Formula, Space group, System, Method, Remark, Result
MoN, "Pnma, No. 62", "interstitial carbon diffusion, C on the N site with that atom kicked out in the ground state, along the fastest diffusion direction, [001]", r²SCAN+rVV10 + harmonic transition-state theory on rescaled r²SCAN geometries and vibrations, "not checked against measurements; a lower path may have been missed; most of the impurity would be trapped at vacancies, so a measured diffusivity would be lower; reaching this path from the most stable site may cost more", "log10 diffusivity (m²/s, T = 100 °C) -49.8; log10 diffusivity (m²/s, T = 400 °C) -30.5; log10 diffusivity (m²/s, T = 800 °C) -21.5; activation energy for diffusion from the Arrhenius slope at 400 °C 3.21 eV; base-10 logarithm of the Arrhenius prefactor for diffusion in m²/s at 400 °C -6.4"
ZrN, Fm-3m, "P migration by the interstitial mechanism, at rest P takes a site of N and pushes that atom out", RPBE + harmonic transition-state theory on rescaled r²SCAN geometries and vibrations, "not checked against measurements; the small cell strains the saddle, raising its energy; most of the impurity would be trapped at vacancies, so a measured diffusivity would be lower", "log10 diffusivity (m²/s, T = 100 °C) -42.6; log10 diffusivity (m²/s, T = 400 °C) -26.5; log10 diffusivity (m²/s, T = 800 °C) -19.0; activation energy for diffusion from the Arrhenius slope at 400 °C 2.68 eV; base-10 logarithm of the Arrhenius prefactor for diffusion in m²/s at 400 °C -6.4"
Re, P63/mmc, "C migration by the interstitial mechanism, in the fastest direction, within the (001) plane", r²SCAN + harmonic transition-state theory, this method missed its lab check on diffusivities, "log10 diffusivity (m²/s, T = 100 °C) -38.9; log10 diffusivity (m²/s, T = 400 °C) -24.1; log10 diffusivity (m²/s, T = 800 °C) -17.3; activation energy for diffusion from the Arrhenius slope at 400 °C 2.46 eV; base-10 logarithm of the Arrhenius prefactor for diffusion in m²/s at 400 °C -5.7"
Al, Fm-3m, "Ar migration by the interstitial mechanism, at rest Ar takes a site of Al and pushes that atom out", PBEsol + harmonic transition-state theory on rescaled r²SCAN geometries and vibrations, "not checked against measurements; the small cell strains the interstitial, raising its energy; the small cell strains the saddle, raising its energy; most of the impurity would be trapped at vacancies, so a measured diffusivity would be lower; reaching this path from the most stable site may cost more", "log10 diffusivity (m²/s, T = 100 °C) -15.8; log10 diffusivity (m²/s, T = 400 °C) -11.9; log10 diffusivity (m²/s, T = 800 °C) -10.1; activation energy for diffusion from the Arrhenius slope at 400 °C 0.65 eV; base-10 logarithm of the Arrhenius prefactor for diffusion in m²/s at 400 °C -7.0"
additional Br atom in a-W₂N, -, "neglecting quantum-mechanical tunneling, mean for the set of cells", RPBE + harmonic transition-state theory on rescaled r²SCAN geometries and vibrations, "not checked against measurements; a site's energy may be too low, if the glass itself settled; the glass itself settled at a saddle, which makes this unsure; a most stable site has a host atom moved to another place, and a lower one may have been missed; an unconverged hop may be higher; leaves out a cell with no converged saddle; for H in metallic glasses such barriers are mostly above the measured ones; a learned potential made the glass; may be off by several orders of magnitude", log₁₀[D(25 °C)/(m²/s)] -80.4; log₁₀[D(100 °C)/(m²/s)] -65.8; log₁₀[D(400 °C)/(m²/s)] -39.9
additional F atom in a-Ti₃₅Al₁₅N₅₀, -, "neglecting quantum-mechanical tunneling, mean for the set of cells", PBEsol + harmonic transition-state theory on rescaled r²SCAN geometries and vibrations, "not checked against measurements; the glass itself settled at a saddle, which makes this unsure; a cell of the glass isn't fully settled; the settled glass's own saddles weren't calculated, which makes the barrier unsure; a most stable site has a host atom moved to another place, and a lower one may have been missed; for H in metallic glasses such barriers are mostly above the measured ones; a learned potential made the glass; may be off by several orders of magnitude", log₁₀[D(25 °C)/(m²/s)] -53.4; log₁₀[D(100 °C)/(m²/s)] -44.0; log₁₀[D(400 °C)/(m²/s)] -27.4
V2AlC, P63/mmc, "Cl migration by the interstitial mechanism, in the slowest direction, along [001]", r²SCAN + harmonic transition-state theory, "not checked against measurements; one saddle of the network is mostly a move of host atoms, with an assumed prefactor; most of the impurity would be trapped at vacancies, so a measured diffusivity would be lower", "log10 diffusivity (m²/s, T = 100 °C) -69.9; log10 diffusivity (m²/s, T = 400 °C) -41.1; log10 diffusivity (m²/s, T = 800 °C) -27.8; activation energy for diffusion from the Arrhenius slope at 400 °C 4.77 eV; base-10 logarithm of the Arrhenius prefactor for diffusion in m²/s at 400 °C -5.4"
CoSi₂, "Fm3̄m, No. 225", interstitial fluorine diffusion, r²SCAN + harmonic transition-state theory, not checked against measurements; reaching this path from the most stable site may cost more, "log10 diffusivity (m²/s, T = 100 °C) -29.6; log10 diffusivity (m²/s, T = 400 °C) -19.7; log10 diffusivity (m²/s, T = 800 °C) -15.2; activation energy for diffusion from the Arrhenius slope at 400 °C 1.63 eV; base-10 logarithm of the Arrhenius prefactor for diffusion in m²/s at 400 °C -7.5"
RhSi, Pnma, "He migration by the interstitial mechanism, on the way He takes a site of Si and pushes that atom out, in the fastest direction, along [010]", PBEsol + harmonic transition-state theory on rescaled r²SCAN geometries and vibrations, not checked against measurements, "log10 diffusivity (m²/s, T = 100 °C) -19.5; log10 diffusivity (m²/s, T = 400 °C) -13.5; log10 diffusivity (m²/s, T = 800 °C) -10.6; activation energy for diffusion from the Arrhenius slope at 400 °C 1.01 eV; base-10 logarithm of the Arrhenius prefactor for diffusion in m²/s at 400 °C -5.9"
CoSi, "P2₁3, No. 198", interstitial chlorine diffusion, r²SCAN+rVV10 + harmonic transition-state theory on rescaled r²SCAN geometries and vibrations, "not checked against measurements; the small cell strains the interstitial, raising its energy; the small cell strains the saddle, raising its energy; one saddle of the network is mostly a move of host atoms, with an assumed prefactor; an unconverged hop may be higher; a lower path may have been missed; most of the impurity would be trapped at vacancies, so a measured diffusivity would be lower", "log10 diffusivity (m²/s, T = 100 °C) -16.7; log10 diffusivity (m²/s, T = 400 °C) -12.6; log10 diffusivity (m²/s, T = 800 °C) -10.7; activation energy for diffusion from the Arrhenius slope at 400 °C 0.68 eV; base-10 logarithm of the Arrhenius prefactor for diffusion in m²/s at 400 °C -7.5"
additional F atom in a-Cu₅₀Ta₅₀, -, "neglecting quantum-mechanical tunneling, mean for the set of cells", r²SCAN + harmonic transition-state theory, not checked against measurements; for H in metallic glasses such barriers are mostly above the measured ones; a learned potential made the glass; may be off by several orders of magnitude, log₁₀[D(25 °C)/(m²/s)] -32.3; log₁₀[D(100 °C)/(m²/s)] -27.1; log₁₀[D(400 °C)/(m²/s)] -18.0
additional H atom in a-TaC, -, "neglecting quantum-mechanical tunneling, mean for the set of cells", PBEsol + harmonic transition-state theory on rescaled r²SCAN geometries and vibrations, "not checked against measurements; the glass itself settled at a site, which makes this unsure; for H in metallic glasses such barriers are mostly above the measured ones; a learned potential made the glass; may be off by several orders of magnitude", log₁₀[D(25 °C)/(m²/s)] -30.1; log₁₀[D(100 °C)/(m²/s)] -25.3; log₁₀[D(400 °C)/(m²/s)] -16.8